First-principles data

LiMg2Hf2TaN6(311) (No. 70) | DFT-r2SCAN | surface energy γ 1.44 J/m2